Calculated properties

Compound	Case	Method	Remark	Result
gas-phase reaction Al(iPr-amd)I2 → AlI2 + iPr-amd	iPr-amd: N,N'-diisopropylacetamidinate	rev-vdW-DF2//PBE0-D3(BJ)	not checked against measurements	heat of reaction, ΔH, at 298 K 469.2 kJ/mol
the gas-phase reaction Mg(OEt)2 → Mg(OH)(OEt) + C2H4	-	ωB97M(2)//PBE0-D3(BJ)	not checked against measurements	ΔrH(298 K) 52.8 kJ/mol
gas-phase reaction SbH2Cl → SbH + HCl	-	ωB97M-V//PBE0-D3(BJ)	not checked against measurements	ΔrH(298 K) 144.8 kJ/mol; ΔG_rxn at 298 K and 1 bar 109 kJ/mol; ΔG_rxn at 500 K and 1 bar 84 kJ/mol; ΔG_rxn at 700 K and 1 bar 60 kJ/mol
gas-phase reaction GeCl3(NEtMe) → GeCl3(NHMe) + C2H4	-	ωB97M(2)//PBE0-D3(BJ)	not checked against measurements	ΔrH(298 K) 82.7 kJ/mol
gas-phase reaction W(OEt)5 → WH(OEt)4 + MeCHO	-	r²SCAN-D4//PBE0-D3(BJ)	not checked against measurements	ΔrH(298 K) 180.8 kJ/mol
the gas-phase reaction OCHCHCO → OCCHCO + H	-	r²SCAN-D4//PBE0-D3(BJ)	not checked against measurements	heat of reaction, ΔH, at 298 K 348.2 kJ/mol
the gas-phase reaction BH2OH → BHO + H2	-	RPBE//PBE0-D3(BJ)	not checked against measurements	heat of reaction, ΔH, at 298 K 26.6 kJ/mol
gas-phase reaction TiH(OiPr)3 → Ti(OiPr)2 + iPrOH	-	r²SCAN-D4//PBE0-D3(BJ)	not checked against measurements	ΔrH(298 K) 300.1 kJ/mol
gas-phase SiH2Cl2 oxidative addition at the iridium center of [Ir(acac)(CO)] affording [Ir(SiH2Cl)(acac)Cl(CO)]	acac: acetylacetonate	r²SCAN-D4//ωB97X-D3(BJ)	the same calculation in ωB97M-V missed its lab check on transition metals' reaction enthalpies	reaction enthalpy ΔH_r (298 K) -199.9 kJ/mol
gas-phase reaction SiH3OCH(CH2N(CH3)2)(CH3) → CH3N(CH2)CH3 + SiH3OCHCH3	-	rev-vdW-DF2//PBE0-D3(BJ)	not checked against measurements	heat of reaction, ΔH, at 298 K 308.7 kJ/mol
gas-phase reaction MoH6 + NH3 → MoH5(NH2) + H2	-	ωB97M-V//PBE0-D3(BJ)	not checked against measurements	ΔrH(298 K) -87.0 kJ/mol; ΔG_rxn at 298 K and 1 bar -81 kJ/mol; ΔG_rxn at 500 K and 1 bar -78 kJ/mol; ΔG_rxn at 700 K and 1 bar -77 kJ/mol
gas-phase reaction Hf(OiPr)4 → Hf(OH)(OiPr)3 + propene	-	r²SCAN-D4//PBE0-D3(BJ)	not checked against measurements	ΔrH(298 K) 71.7 kJ/mol
gas-phase reaction Si(iPr)(OMe)3 → SiH(OMe)3 + propene	-	ωB97M(2)//PBE0-D3(BJ)	not checked against measurements	ΔrH(298 K) 122.2 kJ/mol
gas-phase reaction SbH3 + NH3 → SbH2(NH2) + H2	-	PBE0-D3(BJ)	not checked against measurements	ΔrH(298 K) 41.3 kJ/mol; reaction entropy change at 298 K, 1 bar -10 J/(mol K)
gas-phase reaction MoO2Br2 + Si(OH)(OSiH3)3 → MoO2(OH)Br + SiBr(OSiH3)3	second reactant: a molecular model of a lone silanol; surface modeled: silica	CCSD(T)//ωB97X-D3(BJ)	not checked against measurements	reaction enthalpy ΔH_r (298 K) 54.6 kJ/mol
the gas-phase abstraction InCl3 + SiH3 → InCl2 + SiH3Cl	-	CCSD(T)//ωB97X-D3(BJ)	-	reaction enthalpy ΔH_r (298 K) -89.4 kJ/mol